Calculated properties

We ran DFT-r2SCAN on the Σ5 (310)[001] symmetric tilt grain boundary in diamond-cubic Ge (remark: not checked against measurements) and found that its grain-boundary energy, γ_GB is 0.327 J/m² and its ΔV/A is 0.15 Å.
We ran RPBE on the Σ3 (111)[1-10] symmetric tilt grain boundary in bcc Mo (remark: the same calculation in r2SCAN missed its lab check) and found that its grain-boundary energy, γ_GB is 1.794 J/m².
When the Σ43 (335)[1-10] symmetric tilt grain boundary in CsCl-type IrAl is calculated with RPBE (remark: not checked against measurements), the grain-boundary energy, γ_GB is 1.247 J/m².
When the Σ9 (5 5 11)/(1 1 13)[1-10] asymmetric tilt grain boundary in fcc Rh is calculated with DFT-r2SCAN (remark: this method missed its lab check; may depend on the cell's size), the grain-boundary energy γ_GB is 1.195 J/m² and the ΔV/A is 0.16 Å.
We ran DFT-PBEsol on (11-26)[1-100] STGB in hcp Ru (remark: the same calculation in r2SCAN missed its lab check) and found that its grain-boundary energy, γ_GB is 2.030 J/m².
When the asymmetric 90.0° tilt grain boundary about [110], (-1 1 0)/(0 0 -1) in fcc Cu is calculated with RPBE (remark: not checked against measurements), the grain-boundary energy γ_GB is 0.55 J/m².
When the Σ65 (970)[001] symmetric tilt grain boundary in bcc W is calculated with DFT-PBEsol (remark: the same calculation in r2SCAN missed its lab check), the grain-boundary energy, γ_GB is 1.942 J/m².
We ran RPBE on the Σ57 (227)[1-10] symmetric tilt grain boundary in CsCl-type RhAl (remark: not checked against measurements) and found that its grain-boundary energy, γ_GB is 1.317 J/m².